First-principles data

Calculations on the reaction O-H* + Si3H8 → O-SiH(SiH3)2* + H2 on a-Al$_2$O$_3$ with an OH site density of 7.2 sites/nm² (surface cell area 1.11 nm²) with r²SCAN+rVV10 (remark: one patch of a glass that a learned potential made; other bonds change too; the slab has a lower form) yield a H-H distance at the transition state (a bond that the reaction forms) of 0.98 Å, a Si-O distance at the transition state (a bond that the reaction forms) of 1.66 Å, a O-H distance at the transition state (a bond that the reaction breaks) of 1.24 Å, a Si-H distance at the transition state (a bond that the reaction breaks) of 1.76 Å, a lower bound on the transition state's imaginary frequency of 541 cm-1 and a zero-point correction to the transition-state energy (relative to the separated reactants) of -0.05 eV.

Calculations on the reaction O-H* + SiH2(NEt2)2 → O-SiH(NEt2)2* + H2 (SiH2(NEt2)2 = bis(diethylamino)silane) on a-SiO$_2$ with an OH site density of 4.1 sites/nm² (surface cell area 1.45 nm²) with r²SCAN+rVV10 (remark: one patch of a glass that a learned potential made; the slab has a lower form) yield a H-H distance at the transition state (a bond that the reaction forms) of 1.08 Å, a Si-O distance at the transition state (a bond that the reaction forms) of 1.93 Å, a O-H distance at the transition state (a bond that the reaction breaks) of 1.15 Å, a Si-H distance at the transition state (a bond that the reaction breaks) of 1.68 Å and a lower bound on the transition state's imaginary frequency of 1096 cm-1.

Calculations on the reaction H* + H* → H2(g) (recombinative desorption) at the two atoms of one dimer (Si-H and Si-H) on Si(001)-2x1:H containing one Ge atom in the subsurface position right below the reaction site (2.36 nm² supercell) with r²SCAN+rVV10 yield a H-H distance at the transition state (a bond that the reaction forms) of 0.96 Å, a Si-H distance at the transition state (a bond that the reaction breaks, shorter of two) of 1.69 Å, a Si-H distance at the transition state (a bond that the reaction breaks, longer of two) of 2.12 Å and a lower bound on the transition state's imaginary frequency of 843 cm-1.

With r²SCAN+rVV10, we obtain for the reaction Si-H* + AsH3 → Si-AsH2* + H2 on Si(110) surface with each topmost Si atom capped by one hydrogen atom (surface cell area 1.25 nm²) a H-H distance at the transition state (a bond that the reaction forms) of 0.94 Å, a As-Si distance at the transition state (a bond that the reaction forms) of 2.84 Å, a Si-H distance at the transition state (a bond that the reaction breaks) of 1.83 Å, a As-H distance at the transition state (a bond that the reaction breaks) of 1.82 Å, a lower bound on the transition state's imaginary frequency of 895 cm-1 and a zero-point correction to the transition-state energy (relative to the separated reactants) of -0.04 eV.